Simulation summary

Ag2SnSb (P21/m), neutral Sn-on-Ag antisite (site 2 of 2), 32-atom cell, from the pure elements | HSE06 (remark: doubtful: it includes the strain energy of another functional's geometry) | E_form 0.35 eV
Hf2Zr4FeSn2 (Amm2) | vdW-DF3-opt1 (remark: doubtful: it includes the strain energy of another functional's geometry) | ΔH_mix relative to Zr6FeSn2 (P-62m) and Hf6FeSn2 (P-62m) 23.02 meV per atom